[WC] CsFeF4 (space group P4/nmm) (remark: not the ground state): calculated energy gap between occupied and unoccupied states = 0.188 eV
[DFT-HSE06] trigonal Sr₃Ga₃Ge₂TaO₁₄ (space group No. 150), neutral vacancy on the germanium sublattice, cell size N_atoms = 46: calculated energy gap between occupied and unoccupied states = 1.822 eV, net spin magnetisation per cell = 2 μB, maximum atom-resolved spin moment = 0.611 μB
[SCAN+rVV10] orthorhombic VTe₄ (space group No. 66): calculated energy gap between occupied and unoccupied states = 0.000 eV
[DFT-PBEsol] orthorhombic CoAuNa₄O₅ (space group No. 63), neutral vacancy on the gold sublattice, cell size N_atoms = 44: calculated energy gap between occupied and unoccupied states = 0.061 eV
[DFT-HSE06] monoclinic Al₄SrO₇ (space group No. 15), indium at the strontium position, substitution level 1/4: calculated energy gap between occupied and unoccupied states = 1.152 eV, net spin magnetisation per cell = 1 μB, maximum atom-resolved spin moment = 0.334 μB
[DFT-r2SCAN] K3AuSn4 (space group Pmmn), Sb substituting for Sn (site 2 of 2), 1 in 16: calculated energy gap between occupied and unoccupied states = 0.000 eV
[DFT-r2SCAN] monoclinic W₂InLiO₈ (space group No. 15), nitrogen at the oxygen position (site 4 of 4), substitution level 1/32: calculated energy gap between occupied and unoccupied states = 1.483 eV
[optB88-vdW] monoclinic Ga₅In₂P₃Sb₄ (space group No. 8), tellurium at the phosphorus position (next to 4 In), substitution level 1/9: calculated energy gap between occupied and unoccupied states = 0.000 eV
[DFT-PBEsol] stannite Cu2CdSnS4 (space group I-42m), Pd substituting for Cu, 1 in 8: calculated energy gap between occupied and unoccupied states = 0.000 eV
[DFT-HSE06] cubic Y₄Sb₃Bi (space group No. 221), neutral vacancy on the yttrium sublattice (next to 6 Sb), cell size N_atoms = 32: calculated energy gap between occupied and unoccupied states = 0.000 eV
[DFT-HSE06] tetragonal SnHgAg₂Te₄ (space group No. 121), indium at the mercury position, substitution level 1/4: calculated energy gap between occupied and unoccupied states = 0.000 eV
[mBEEF] monoclinic SnGe₄Se₄Te (space group No. 8), neutral tellurium interstitial, cell size N_atoms = 30: calculated energy gap between occupied and unoccupied states = 0.000 eV
[DFT-HSE06] tetragonal Sc₇YN₈ (space group No. 123), oxygen at the nitrogen position (site 2 of 5), 6.25% O-doped: calculated energy gap between occupied and unoccupied states = 0.000 eV
[mTASK] monoclinic Mo₃WS₄Te₄ (space group No. 8), neutral vacancy on the tellurium sublattice (site 1 of 4), cell size N_atoms = 24: calculated energy gap between occupied and unoccupied states = 0.000 eV
[DFT-HSE06] monoclinic SrO₆Br₂ (space group No. 9), nitrogen at the oxygen position (site 6 of 6), substitution level 1/24: calculated energy gap between occupied and unoccupied states = 2.896 eV, net spin magnetisation per cell = 1 μB, maximum atom-resolved spin moment = 0.604 μB
[DFT-PBEsol] Y7PbN8 (space group P4/mmm), far pair: calculated energy gap between occupied and unoccupied states = 0.000 eV
[DFT-r2SCAN] hexagonal RbTe (space group No. 189), neutral interstitial hydrogen atom, cell size N_atoms = 36: calculated energy gap between occupied and unoccupied states = 0.000 eV
[optPBE-vdW] Cu2ZnSnSe4 (space group I-42m), Sb substituting for Sn, 1 in 4: calculated energy gap between occupied and unoccupied states = 0.000 eV
[DFT-HSE06] monoclinic AlGa₄AsSb₄ (space group No. 8), neutral antisite antimony on the gallium sublattice (site 2 of 4), cell size N_atoms = 30 (remark: doubtful: the k-points may have missed a band edge, or a crossing of bands): calculated energy gap between occupied and unoccupied states = 0.402 eV
[rVV10] rhombohedral SnSb₂Te₄ (space group No. 166), rhenium at the antimony position, substitution level 1/8: calculated energy gap between occupied and unoccupied states = 0.000 eV
[r²SCAN+rVV10] Sn3Ge12Si (space group P3m1), Al substituting for Sn (site 2 of 3), 1 in 9: calculated energy gap between occupied and unoccupied states = 0.000 eV
[DFT-PBEsol] orthorhombic Sn₂Pb₄S₃Se₃ (space group No. 25), neutral vacancy on the selenium sublattice (site 2 of 3), cell size N_atoms = 24: calculated energy gap between occupied and unoccupied states = 0.000 eV
[DFT-PBEsol] tetragonal AlGaBeSe₄ (space group No. 82), neutral vacancy on the beryllium sublattice, cell size N_atoms = 56: calculated energy gap between occupied and unoccupied states = 0.484 eV
[DFT-PBEsol] monoclinic SnGe₂Si₄ (space group No. 8), gallium at the tin position (next to 4 Si), substitution level 1/6: calculated energy gap between occupied and unoccupied states = 0.000 eV